First-principles data

* cubic BaTiO<sub>3</sub> (Pm-3m, no. 221), +1% uniaxial deformation along [110]: vdW-DF-cx effective mass of electrons 0.56 m_e [experiment: unstrained BaTiO3 (phase not stated): electron mass = 10 m_e (smallest effective mass, slightly oxygen-deficient)]
* HfZrO<sub>4</sub> (Pmmn, no. 59), -1% uniaxial deformation along [100]: DFT (LDA) effective mass of electrons 0.85 m_e
* SnSiO<sub>4</sub> (P2<sub>1</sub>/c, no. 14), (001) in-plane biaxial strain of +1.2%: GLLB-SC effective mass of electrons 0.35 m_e
* BeY3PS4 (P-43m): DFT (LDA) effective mass of electrons 0.92 m_e
* LuScO<sub>3</sub> (R3m, no. 160), with the lattice vectors of InScO<sub>3</sub>: WC effective mass of electrons 0.86 m_e
* AlB<sub>2</sub>N<sub>3</sub> (Cmc2<sub>1</sub>, no. 36), pressurized to 8 GPa: AM05 effective mass of electrons 0.87 m_e
* Mg2HfZrO6 (P4/mmm): DFT-r2SCAN effective mass of electrons 0.30 m_e
* Mg<sub>3</sub>ZnGe<sub>2</sub>O<sub>8</sub> (R-3m, no. 166): mBJ effective mass of electrons 0.39 m_e
* Sr<sub>3</sub>ZrHfTiO<sub>9</sub> (Amm2, no. 38), pressurized to 5 GPa: DFT-PBEsol effective mass of electrons 0.60 m_e
* Ag<sub>3</sub>Cu<sub>3</sub>N<sub>2</sub> (P-4m2, no. 115): DFT-PBE effective mass of electrons 0.61 m_e
* Mg2CdZn2Te5 (Imm2): DFT-r2SCAN effective mass of electrons 0.15 m_e
* SbSBr (Pnma, no. 62): PBE+D3 effective mass of electrons 0.36 m_e
* BeZnSTe (Cm, no. 8), (001) in-plane biaxial strain of +0.8%: DFT-r2SCAN effective mass of electrons 0.45 m_e
* TaNb<sub>2</sub>AsO<sub>10</sub> (Pm, no. 6): DFT-r2SCAN effective mass of electrons 0.75 m_e
* GeSi<sub>2</sub>N<sub>4</sub> (Pm, no. 6), (100)-plane biaxial strain: -2.4%, cell clamped out of plane: DFT-PBE effective mass of electrons 0.42 m_e
* Sr<sub>2</sub>TiMnO<sub>6</sub> (Fm-3m, no. 225), (001) in-plane biaxial strain of +2.4%: DFT (LDA) (remark: doubtful) effective mass of electrons 0.53 m_e